DFT results

SiSb4Se7 [P-3m1] by optB88-vdW -> enthalpy of formation -0.25 eV/atom
MnAu2Ag6 [P-1] by HSE (remark: doubtful: it includes the strain energy of another functional's geometry) -> enthalpy of formation -0.06 eV/atom
InAl2Ga2Sb5 [P1] by r²SCAN -> enthalpy of formation -0.23 eV/atom
Ba3LaAg4 [P4/mmm] by GGA-PBEsol -> enthalpy of formation -0.20 eV/atom
Li2BaSnSTeSe2 [Cm] by AM05 -> enthalpy of formation -1.16 eV/atom
Na2TaNbO6 [Imm2] by HSE -> enthalpy of formation -2.69 eV/atom
PtPdHgIn [Pmmm] by r²SCAN -> enthalpy of formation -0.30 eV/atom
Ru2VO6 [P-42_1m] by HSE (remark: doubtful: it includes the strain energy of another functional's geometry) -> enthalpy of formation -1.45 eV/atom
Ni6ZnIn [P-6m2] by RPA@PBEsol (remark: doubtful: it includes the strain energy of another functional's geometry) -> enthalpy of formation -0.07 eV/atom
Hf2Pt2Se7Te [P3m1] by rev-vdW-DF2 -> enthalpy of formation -0.84 eV/atom
Mn4S3Se [P3m1] by GGA-PBEsol -> enthalpy of formation -0.31 eV/atom
Nb3Pt3Ge2Si [P-62m] by PET-OMat-S (machine-learned potential) -> enthalpy of formation -0.58 eV/atom
Hg2SeTe [I-42m] by MACE-MPA-0 (machine-learned potential) -> enthalpy of formation -0.20 eV/atom
Ni3PdSn3 [Cm] by r2SCAN+rVV10 -> enthalpy of formation -0.17 eV/atom
PbNi2F6 [P-31m] by HSE (remark: doubtful: it includes the strain energy of another functional's geometry) -> enthalpy of formation -2.48 eV/atom
BaYPd4 [F-43m] by GGA-PBEsol -> enthalpy of formation -0.62 eV/atom